Computed values

r2SCAN meta-GGA gives Y5Sc4 (I4/mmm) a site moments (Sc) of 0.37 μB. r2SCAN meta-GGA gives La3Pd2Cu (P4/mmm) a plasma frequency of 4.13 eV, a rms Fermi velocity of 4.87 ×10⁵ m/s, a resistivity times mean free path of 15.0 ×10⁻¹⁶ Ω m², a lowest plasma frequency of 3.58 eV, a highest plasma frequency of 4.38 eV and a resistivity times mean free path along best axis of 13.1 ×10⁻¹⁶ Ω m². r2SCAN meta-GGA gives PrRhC2 (Amm2, orthorhombic) an electrons per atom (filled shells, Pr 5d) of 1.9, a band centre from the Fermi level (filled shells, Pr 5d) of -3.50 eV, an electrons per atom (filled shells, Rh 4d) of 8.1, a band centre from the Fermi level (filled shells, Rh 4d) of -2.74 eV, an electrons per atom (filled shells, C 2p) of 3.2 and a band centre from the Fermi level (filled shells, C 2p) of -5.08 eV. r2SCAN meta-GGA predicts that MgZrAl (P-62m, hexagonal) has a plasma frequency of 2.47 eV, a rms Fermi velocity of 2.66 ×10⁵ m/s, a resistivity times mean free path of 27.2 ×10⁻¹⁶ Ω m², a lowest plasma frequency of 1.22 eV, a highest plasma frequency of 3.92 eV and a resistivity times mean free path along best axis of 11.5 ×10⁻¹⁶ Ω m². r2SCAN+U+rVV10 predicts that KLiMnBr4 (P21/m, monoclinic) has an electron density of states mass of 0.55 m_e, an effective density of conduction states at 300 K of 1e+19 per cm³, a distance to the next conduction band of its spin of 0.14 eV, a hole mass of 1.7 m_e, a hole density of states mass of 4.4 m_e and an effective density of valence states at 300 K of 2.3e+20 per cm³. r2SCAN meta-GGA gives GdB2 (P6/mmm, hexagonal) a net magnetic moment of 2.47 μB/atom. r2SCAN meta-GGA predicts that Ca2AgZn16 (R3m, rhombohedral) has an interband ε2 (3 eV) of 13 and an interband ε2 (5 eV) of 4.1. r2SCAN+rVV10 predicts that BiInBr6 (C2, monoclinic) has a field gradient Vzz (Bi) of 2.31 ×10²¹ V/m², a field gradient's asymmetry (Bi) of 0.41, a quadrupole coupling size (Bi) of 23.6 MHz, a highest NQR line (Bi) of 3.87 MHz, a field gradient Vzz (In) of -0.78 ×10²¹ V/m² and a field gradient's asymmetry (In) of 0.37. r2SCAN+rVV10 gives Na2CdPuSe4 (P2/m, monoclinic) an electrons per atom (filled shells, Cd 4d) of 10, a band centre from the valence band top (filled shells, Cd 4d) of -7.83 eV, an electrons per atom (filled shells, Pu 6d) of 2.4, an electrons per atom (filled shells, Pu 5f) of 5.1, a band centre from the valence band top (filled shells, Pu 5f) of -1.35 eV and an electrons per atom (filled shells, Se 4p) of 4.8. r2SCAN meta-GGA gives Pd5AlP (P4/mmm, tetragonal) a colour CIELAB (L*) of 84, a colour CIELAB (a*) of -3, a colour CIELAB (b*) of 2 and a colour CIELAB (C*) of 4. r2SCAN meta-GGA predicts that Ba2CaAmO6 (P21/c, monoclinic) has a calculated band gap of 0.52 eV. r2SCAN meta-GGA gives AgPtF6 (C2/m, monoclinic) an electron density of states mass of 7.8 m_e, an effective density of conduction states at 300 K of 5.4e+20 per cm³, a distance to the next conduction band of its spin of 2.23 eV, a hole mass of 4.1 m_e, a hole density of states mass of 4.9 m_e and an effective density of valence states at 300 K of 2.7e+20 per cm³. r2SCAN meta-GGA predicts that Ca2Ag3Zn4Al (P-4m2) has an elastic constant (C11) of 61.7 GPa, an elastic constant (C12) of 62.6 GPa, an elastic constant (C13) of 62.3 GPa, an elastic constant (C33) of 95.2 GPa, an elastic constant (C44) of 20.0 GPa and an elastic constant (C66) of 22.3 GPa. r2SCAN meta-GGA predicts that CsNa3Hg (P21/m, monoclinic) has a unscreened plasma energy of free electrons of 2.58 eV, a least unscreened plasma energy over polarisations of 1.97 eV, a lowest plasmon of 4.46 eV, a width of clear window above plasmon of 8.32 eV, a plasmonic quality −ε1/ε2 at 633 nm of 1.5 and a sunlight absorbed by an opaque piece of 30 %. r2SCAN meta-GGA predicts that Hf7B4C4 (Immm) has a volume of 12.2 Å³/atom. r2SCAN meta-GGA gives Ag7SeF5 (Cmcm, orthorhombic) an electrons per atom (filled shells, Ag 4d) of 9.9, a band centre from the Fermi level (filled shells, Ag 4d) of -2.96 eV, an electrons per atom (filled shells, Se 4p) of 4.8, a band centre from the Fermi level (filled shells, Se 4p) of -3.55 eV, an electrons per atom (filled shells, F 2p) of 5.7 and a band centre from the Fermi level (filled shells, F 2p) of -4.60 eV.